Calculated properties

crystal & symmetry & case & theory & remark & result \\
\hline
In2CuAgS4 & I-42m & +1.12% shear strain between [001] and [110] & PBEsol+D3(BJ) & - & energy relative to the unstrained cell 0.207 meV/atom; shear stress 0.290 GPa \\
L12 Pd3Sn & Pm-3m & -3% biaxial strain in the (001) plane, other dimensions held & r2SCAN & - & energy relative to the unstrained cell 36.82 meV/atom; mean in-plane stress, positive in tension -13.28 GPa \\
L12 InAg3 & - & +2.4% uniaxial strain along [111] & PET-OMat-S (machine-learned potential) & - & energy relative to the unstrained cell 2.573 meV/atom; uniaxial stress, positive in tension 1.735 GPa \\
CsCl-type AlPd & - & -0.5% uniaxial strain along [111] & EAM (force field) & - & energy relative to the unstrained cell 0.139 meV/atom; uniaxial stress, positive in tension -0.557 GPa \\
Ni8Pt2Co & C2/m & +1% biaxial strain in the (010) plane, other dimensions held & EAM (force field) & - & energy relative to the unstrained cell 2.772 meV/atom; mean in-plane stress, positive in tension 3.825 GPa \\
AlGa2As3 & Cmc21 & -1.5% uniaxial strain along [100] & r2SCAN & - & energy relative to the unstrained cell 2.093 meV/atom; uniaxial stress, positive in tension -1.906 GPa \\
C4Cl4S3 & P-1 & +1.5% biaxial strain in the (001) plane & rVV10 & - & energy relative to the unstrained cell 0.757 meV/atom; mean in-plane stress, positive in tension 0.378 GPa \\
Ir2SbAsS2 & P21 & +6.75% shear strain between [100] and [010] & PBEsol & - & energy relative to the unstrained cell 21.15 meV/atom; shear stress 5.785 GPa \\
Co4FeCr3 & I4/mmm & +1.5% biaxial strain in the (001) plane & MEAM (force field) & doubtful: it relaxed to a cell whose proportions differ from the given one's by over 8% & energy relative to the unstrained cell 1.074 meV/atom; mean in-plane stress, positive in tension 0.821 GPa \\
FeTi2Si2 & P4/mbm & +0.5% biaxial strain in the (100) plane & PET-OMat-S (machine-learned potential) & - & energy relative to the unstrained cell 0.548 meV/atom; mean in-plane stress, positive in tension 1.201 GPa \\
V4O9 & Pnma & +1% uniaxial strain along [010] & HSE06 & doubtful: the cells may be in different spin or electronic states, so their differences needn't come from the stated change & energy relative to the unstrained cell -2.520 meV/atom; uniaxial stress, positive in tension 2.669 GPa \\
ordered Hf0.25Zr0.25Ti0.5Si2 & Pm & -0.8% biaxial strain in the (100) plane & SevenNet-l3i5 (machine-learned potential) & - & energy relative to the unstrained cell 1.151 meV/atom; mean in-plane stress, positive in tension -1.495 GPa \\